formula, space group, system, functional, result
Mg6In5Sn, #65, 119Sn Mössbauer spectrum, DFT (r2SCAN), isomer shift against CaSnO3 or SnO2 (Sn) 2.35 mm/s; quadrupole splitting (Sn) 0.67 mm/s; field gradient Vzz (Sn) -8.12 ×10²¹ V/m²; field gradient's asymmetry (Sn) 0.09
Ca2NiAuN, #123, -, DFT (r2SCAN), elastic constant (C11) 143 GPa; elastic constant (C12) 31.5 GPa; elastic constant (C13) 48.6 GPa; elastic constant (C33) 248 GPa; elastic constant (C44) 35.5 GPa; elastic constant (C66) 28.7 GPa
KBa4(BO3)3, #40, -, r²SCAN + spin-orbit coupling, valence spin splitting 0.00 meV; conduction spin splitting 0.00 meV
Sc2HfP, Cmcm, -, DFT (r2SCAN), mean Bader basin volume (Sc) 12.6 Å³; mean Bader basin volume (Hf) 28.5 Å³; mean Bader basin volume (P) 25.1 Å³
Cr2Co3Zn, #123, -, DFT (r2SCAN), mean Bader charge (Cr) 0.65 e; mean Bader charge (Co) -0.46 e; mean Bader charge (Zn) 0.09 e
Sc3Hf4, #176, -, DFT (r2SCAN), wavelength (dip in reflectance) 670 nm; reflectance (dip in reflectance) 50 %
TiNi2Cu, #139, -, DFT (r2SCAN), volume 11.8 Å³ per atom
RbI4Br, #2, -, r²SCAN+rVV10, nearest neighbours (I–I) 2.81 Å; nearest neighbours (I–Br) 2.88 Å; nearest neighbours (Rb–Br) 3.40 Å
CsAg2Hg2F7, #139, -, hybrid DFT (HSE06), computed least direct gap 2.38 eV; computed band gap with spin-orbit coupling 1.35 eV; computed least direct gap with spin-orbit coupling 2.30 eV
AgPd2AuO4, #10, -, DFT (r2SCAN), colour CIELAB (L*) 68; colour CIELAB (a*) 6; colour CIELAB (b*) 10; colour CIELAB (C*) 12
Ac3Pa2N5S2, #139, -, r²SCAN + spin-orbit coupling, valence spin splitting 0.00 meV; valence spin splitting coefficient α 0.00 eV Å; conduction spin splitting 0.00 meV; conduction spin splitting coefficient α 0.00 eV Å
Au2AsP2, C2/m, -, hybrid DFT (HSE06), computed least direct gap 0.51 eV; computed band gap with spin-orbit coupling 0.00 eV